Simulation summary

Calculations on B at an interstitial site (B$_{\mathrm{i}}$) in MgZn$_{7}$Se$_{8}$ [F$\bar{4}$3m] (ordered alloy) with DFT (r2SCAN) (remark: the guest may have taken a host atom's site) yield a Bader charge of the B atom (defect charge +3) of 0.78 e.